Simulation summary

- SiH3(NMe2) adsorbed on a free monolayer of WSe2, coverage 0.66 × 10¹⁴ cm⁻², molecular state: rev-vdW-DF2//r2SCAN+rVV10 (remark: not checked against measurements) adsorption energy (negative if bound) -0.42 eV
- AlH(CH₃)₂ adsorbed on the Al/Sc-terminated Al₃Sc(111) surface: RPBE//rev-vdW-DF2 (remark: the same calculation in rev-vdW-DF2 missed its lab check; some starts fell apart, so it may be short-lived) adsorption energy (negative if bound) -0.89 eV, formation energy (against Al(s), CH4(g) and H2(g)) 0.93 eV
- SiMe3(OEt) adsorbed on hydroxylated monoclinic HfO2(-111), with 2.3 terminal OH and 2.3 bridging OH per nm², coverage 0.76 per nm², intact: r2SCAN+rVV10 (remark: not checked against measurements) adsorption energy (negative if bound) -1.29 eV
- CH₂NH on Si-terminated HfSi(210) (b < c < a setting): RPBE//rev-vdW-DF2 (remark: the same calculation in rev-vdW-DF2 missed its lab check) adsorption energy (negative if bound) -1.04 eV, formation energy (against CH4(g), NH3(g) and H2(g)) 1.41 eV
- Ti(OiPr)4 adsorbed on bare α-Al2O3(0001), coverage 0.73 × 10¹⁴ cm⁻², molecular state: ωB97M-V//r2SCAN+rVV10 (remark: not checked against measurements) adsorption energy (negative if bound) -5.37 eV
- Rh(hfac)(CO)2 adsorbed on Rh(111), hfac: hexafluoroacetylacetonate: r2SCAN+rVV10//rev-vdW-DF2 (remark: the same calculation in rev-vdW-DF2 missed its lab check; the slab's lower magnetic state isn't used) adsorption energy (negative if bound) -4.25 eV, formation energy (against Rh(s), CH4(g), H2O(g), HF(g) and H2(g)) 11.16 eV
- MeOH adsorbed on Si(100)-(2×1), with one Cl on each dimer atom, coverage 0.85 × 10¹⁴ cm⁻², molecular state: ωB97M-V//r2SCAN+rVV10 (remark: not checked against measurements) adsorption energy (negative if bound) -0.21 eV
- HCHO adsorbed on the Co/Si-terminated CoSi(100) surface: optB88-vdW//rev-vdW-DF2 (remark: the same calculation in rev-vdW-DF2 missed its lab check) adsorption energy (negative if bound) -1.45 eV, formation energy (against CH4(g), H2O(g) and H2(g)) 0.82 eV